Q: What does r²SCAN give for NH4At [Imm2] (-2% biaxial strain in the (001) plane)?
A: The strain normal to the (001) plane is 1.910 %.